Crystal; Space group; System; Method; Wavenumber below which vibrational modes carry 50% of the heat current [cm^-1]; Wavenumber below which vibrational modes carry 90% of the heat current [cm^-1]
CdIn4As4S; R3m; at 600 K; r²SCAN+rVV10; 33; 77
YSF; Pnma; 300 K; r2SCAN; 59; 192
BaLa₂(Te₃O₈)(TeO₃)₂; C2/c; 300 K; r2SCAN; 32; 197
Sr₃CoN₃; P6₃/m; 300 K; r2SCAN; 49; 128
cubic Ti₂C; -; 300 K; r2SCAN; 118; 201
InGa3O6; P-1; at 300 K; r2SCAN; 63; 179
Ba₂Cd₂Sb₃; C2/m; 300 K; r²SCAN+rVV10; 27; 68
ordered BaTe₀.₇₅Se₀.₂₅; Cmmm; 600 K; r²SCAN+rVV10; 41; 78
Mg₂SnSiN₄; I4̄2m; 300 K; r2SCAN; 82; 265
V₂O₃F; Imma; 600 K; r²SCAN+U; 112; 329
ZnBeGe₂N₄; I4̄; 300 K; r2SCAN; 96; 164
scheelite SmVO₄; -; 300 K; r2SCAN; 65; 214
Sr₂Re₆S₁₁; R3̄c; 600 K; r2SCAN; 32; 84
Mg₂MnHfO₆; R3; 300 K; r²SCAN+U; 68; 190
ZnSeF; C2; 300 K; r2SCAN; 31; 72
Co₂B₂O₅; P1̄; 600 K; r²SCAN+U; 70; 215
defect chalcopyrite HgGa₂Se₄; I4̄; 300 K; r²SCAN+rVV10; 22; 69
Cs₃(B₁₂H₁₂)Cl; R3̄m; 300 K; r2SCAN; 27; 62
SrMgV(PO₄)₂; P1̄; 300 K; r²SCAN+U; 60; 180
SrCa2WN4; Pbca; at 600 K; r2SCAN; 40; 105
LaAlO₃; Imma; 300 K; r2SCAN; 197; 466
KPt₂Se₃; R3̄m; 600 K; r²SCAN+rVV10; 27; 91
RbLaSeS; R3m; 300 K; r²SCAN+rVV10; 51; 96
Ba₂GeSe₂S₂; P2₁/m; 600 K; r²SCAN+rVV10; 31; 80
BaLaZnNbO₆; P1; 300 K; r2SCAN; 48; 226
CdRh2O4; Fd-3m; at 300 K; r2SCAN; 62; 233
CaWO₄; I4₁/a; 300 K; r2SCAN; 57; 297
CdGeAsP; I2₁2₁2₁; 300 K; r2SCAN; 32; 81
ReBr₃; R3̄m; 300 K; r²SCAN+rVV10; 18; 52
Li₆WN₄; P4₂/nmc; 300 K; r2SCAN; 66; 279
huebnerite MnWO₄; -; 600 K; r²SCAN+U; 70; 399
SrCa₅O₆; C2/m; 300 K; r2SCAN; 79; 230